Computed values

otherwise H-covered Si(110), reaction SiCl3* + H* → SiCl2* + HCl(g) (elimination from an adsorbed fragment; the group's Cl leaves with the other site's H, and its Si atom bonds to that site) at two bonded surface atoms (Si-SiCl3 and Si-H), 1.25 nm² cell; HSE06-D3(BJ)//r2SCAN+rVV10 (remark: not checked against measurements); energy barrier 3.05 eV; ΔE‡_rev (adsorbed products → TS) 0.77 eV